Simulation summary

At the LAK + Landauer transport level, the Si-substituted Σ5 (310)[001] STGB (Al site) of CsCl-type NiAl (1.29 solute atoms per nm²) (remark: the same calculation in r2SCAN missed its lab check on pure metals' clean boundaries; may not be converged) shows a solute-induced increase in specific grain boundary resistance of 0.062 fΩ m², a RA product of 0.657 fΩ m², a ⟨R⟩, average electron reflection probability of 39.6 % and an area-normalized Landauer conductance of 0.6028 ×10¹⁵ S/m².